{"formula": "diamond cubic silicon", "sg": "Fd3̄m", "case": "N on a lattice site paired with a vacancy, net spin moment: 1 μB for charge 0, 0 μB for charge -1", "xc": "HSE06", "remark": "the spin is unsure", "ε(0/-1) − Ev [eV]": 0.79, "Ec − ε(0/-1) [eV]": 0.35}
{"formula": "zinc-blende indium phosphide", "case": "substitutional vanadium on the In site", "xc": "r²SCAN+rVV10 with HSE06 band edges", "remark": "less sure for a partly filled d or f shell; a charge may not be stable; this method missed its lab check", "ε(+1/0) − Ev [eV]": 0.07, "Ec − ε(+1/0) [eV]": 1.35}
{"formula": "2% biaxially compressed free-standing ML 2H-WSe₂ containing one Se_W defect", "xc": "r²SCAN+rVV10 + spin-orbit coupling", "remark": "such values missed their lab check", "ε(+1/0) − Ev [eV]": -0.13, "Ec − ε(+1/0) [eV]": 1.55, "(+1/0) transition level referenced to vacuum [eV]": -5.15, "ε(0/-1) − Ev [eV]": 0.89, "Ec − ε(0/-1) [eV]": 0.53, "(0/-1) transition level referenced to vacuum [eV]": -4.13}
{"formula": "2H-molybdenum disulfide", "sg": "P6₃/mmc", "case": "substitutional Bi on the S site", "xc": "DD-RSH-CAM", "remark": "spin-orbit coupling matters here, and is left out; this method missed its lab check", "ε(0/-1) − Ev [eV]": 0.23, "Ec − ε(0/-1) [eV]": 1.24}
{"formula": "monoclinic gallium oxide", "case": "substitutional As on the Ga site, 4i lattice site, nearest-neighbour shell of 6 O atoms, mean separation 2.00 Å", "xc": "r²SCAN with HSE06 band edges", "remark": "the host's gap may be too narrow", "ε(+2/0) − Ev [eV]": 2.87, "Ec − ε(+2/0) [eV]": 1.33}
{"formula": "HZO", "sg": "P2₁", "case": "substitutional P on the O site, ordered alloy, Wyckoff position 2a, neighbors: 2 Zr + 1 Hf + 1 O, mean distance 2.21 Å", "xc": "r²SCAN with HSE06 band edges", "remark": "an unsure finite-size correction; the host's gap may be too narrow; this method missed its lab check", "ε(+5/+3) − Ev [eV]": 2.46, "Ec − ε(+5/+3) [eV]": 3.24}
{"formula": "ferroelectric lithium tantalate", "sg": "R3c", "case": "substitutional Sb on the Li site", "xc": "r²SCAN with HSE06 band edges", "remark": "an unsure finite-size correction; the host's gap is unsure", "ε(+4/+2) − Ev [eV]": 3.23, "Ec − ε(+4/+2) [eV]": 2.21}
{"formula": "sinoite (disilicon dinitride oxide)", "case": "substitutional Pt on the Si site", "xc": "r²SCAN with HSE06 band edges", "remark": "spin-orbit coupling matters here, and is left out; less sure for a partly filled d or f shell; an unsure finite-size correction; the host's gap may be too narrow", "ε(-2/-3) − Ev [eV]": 4.51, "Ec − ε(-2/-3) [eV]": 2.11, "ε(-3/-4) − Ev [eV]": 5.71, "Ec − ε(-3/-4) [eV]": 0.90}
{"formula": "4H-silicon carbide", "sg": "P6₃mc", "case": "interstitial Mo, minimum-energy configuration at every charge state", "xc": "DD-r²SCAN", "remark": "not checked against measurements", "ε(+1/0) − Ev [eV]": 2.04, "pressure coefficient of the (+1/0) charge transition level with respect to the valence band edge [meV/GPa]": -3, "d(EC − ET)/dp, +1/0 level [meV/GPa]": 6}
{"formula": "wurtzite zinc oxide", "case": "O vacancy paired with the O vacancy, net spin moment: 1 μB for charge +3, 0 μB for charge +2", "xc": "r2SCAN", "remark": "one charge is never the lowest (negative U); the pair isn't bound at some charges; one charge would lose its carrier to a band; this method missed its lab check", "ε(+3/+2) − Ev [eV]": -0.49, "Ec − ε(+3/+2) [eV]": 1.75}
{"formula": "adsorbed Se adatom on a free-standing pentagonal PdSe₂ sheet one layer thick", "xc": "HSE06", "remark": "such values missed their lab check", "ε(+1/0) − Ev [eV]": -0.34, "Ec − ε(+1/0) [eV]": 2.55, "(+1/0) transition level referenced to vacuum [eV]": -6.31, "ε(0/-1) − Ev [eV]": 2.31, "Ec − ε(0/-1) [eV]": -0.10, "(0/-1) transition level referenced to vacuum [eV]": -3.67}
{"formula": "zinc-blende InAs", "sg": "F-43m", "case": "Cr on In's site", "experimental value": "InAs (F-43m): defect level below the conduction band = 160 meV, or 0.16 eV (for Cr, donor)", "xc": "r²SCAN+rVV10 with HSE06 band edges", "remark": "spin-orbit coupling matters here, and is left out; less sure for a partly filled d or f shell; this method missed its lab check", "ε(+1/0) − Ev [eV]": 0.24, "Ec − ε(+1/0) [eV]": 0.19}
{"formula": "an extra Ba atom in amorphous Si3N4", "case": "mean over cells' lowest sites", "xc": "r2SCAN", "remark": "not checked against measurements; a learned potential made the glass; the guest binds to a flaw of the glass in some cells; a charge between them is left out, as it didn't stay on the guest", "ε(+2/0) − Ev [eV]": 1.13}
{"formula": "HfSiO4", "sg": "I41/amd", "case": "B on Hf's site", "xc": "DD-RSH-CAM", "remark": "this method missed its lab check", "ε(+3/+2) − Ev [eV]": 1.48, "Ec − ε(+3/+2) [eV]": 7.38, "ε(0/-1) − Ev [eV]": 2.61, "Ec − ε(0/-1) [eV]": 6.25}
{"formula": "CuAu-ordered AlGaAs₂", "sg": "P4̄m2", "case": "interstitial Ti, ordered alloy", "xc": "DD-RSH-CAM", "remark": "a lower state may be missing; a less sure level; less sure for a partly filled d or f shell; this method missed its lab check", "ε(+2/+1) − Ev [eV]": 0.85, "Ec − ε(+2/+1) [eV]": 1.18, "ε(+1/0) − Ev [eV]": 1.96, "Ec − ε(+1/0) [eV]": 0.07}
{"formula": "B-Ta2O5", "sg": "C2/c", "case": "Pb on Ta's site", "xc": "HSE06", "remark": "spin-orbit coupling matters here, and is left out; the host's gap is unsure; not checked against measurements", "ε(0/-1) − Ev [eV]": 0.95, "Ec − ε(0/-1) [eV]": 3.81, "ε(-1/-3) − Ev [eV]": 3.37, "Ec − ε(-1/-3) [eV]": 1.39}
{"formula": "rhombohedral lanthanum aluminate", "case": "substitutional F on the O site paired with interstitial H, minimum-energy configuration at every charge state", "xc": "DD-r²SCAN", "remark": "the pair may not be bound; not checked against measurements", "ε(+2/0) − Ev [eV]": 4.35}
{"formula": "wurtzite GaN", "sg": "P63mc", "case": "F on N's site next to O on N's site, in its lowest form at each charge", "xc": "r2SCAN", "remark": "the pair may not be bound; its two charges lie on unlike sites or axes; not checked against measurements", "ε(+3/+1) − Ev [eV]": 1.46, "pressure coefficient of the (+3/+1) charge transition level with respect to the valence band edge [meV/GPa]": -10, "d(EC − ET)/dp, +3/+1 level [meV/GPa]": 46}
{"formula": "ferroelectric lithium niobate", "sg": "R3c", "case": "interstitial Mo", "xc": "DD-RSH-CAM", "remark": "a lower state may be missing; less sure for a partly filled d or f shell; a charge may not be stable; the guest may have taken a host atom's site; this method missed its lab check", "ε(+5/+4) − Ev [eV]": 3.22, "Ec − ε(+5/+4) [eV]": 3.07, "ε(+3/+2) − Ev [eV]": 4.96, "Ec − ε(+3/+2) [eV]": 1.33}
{"formula": "cubic Sc2O3", "sg": "Ia-3", "case": "interstitial Mg", "xc": "DD-RSH-CAM", "remark": "a lower state may be missing; the carriers may be the host's own; the host's gap may be too wide; this method missed its lab check", "ε(+2/+1) − Ev [eV]": 5.80, "Ec − ε(+2/+1) [eV]": 1.48, "ε(+1/0) − Ev [eV]": 6.13, "Ec − ε(+1/0) [eV]": 1.15}
{"formula": "tungsten trioxide", "sg": "P2₁/c", "case": "interstitial Zn", "xc": "DD-RSH-CAM", "remark": "a lower state may be missing; a less sure level; this method missed its lab check", "ε(+2/+1) − Ev [eV]": 3.48, "Ec − ε(+2/+1) [eV]": 0.39}
{"formula": "rhombohedral germanium telluride", "case": "substitutional H on the Te site", "xc": "DD-RSH-CAM + a hydrogenic model with r²SCAN's band mass", "remark": "spin-orbit coupling matters here, and is left out; this method missed its lab check", "ε(0/-1) − Ev [eV]": 0.00, "Ec − ε(0/-1) [eV]": 0.55}
{"formula": "Sn-adatom defect on free-standing monolayer SnSe in the puckered phase", "xc": "r²SCAN+rVV10 + spin-orbit coupling", "remark": "such values missed their lab check", "ε(+2/+1) − Ev [eV]": 0.42, "Ec − ε(+2/+1) [eV]": 0.88, "(+2/+1) transition level referenced to vacuum [eV]": -4.22, "ε(+1/0) − Ev [eV]": 0.56, "Ec − ε(+1/0) [eV]": 0.74, "(+1/0) transition level referenced to vacuum [eV]": -4.08}
{"formula": "an adatom of Hf on free-standing monolayer 1T-SnS2", "xc": "HSE06", "remark": "a charge is only barely stable; such values missed their lab check", "ε(-1/-2) − Ev [eV]": 2.36, "Ec − ε(-1/-2) [eV]": 0.16, "(-1/-2) transition level referenced to vacuum [eV]": -5.08}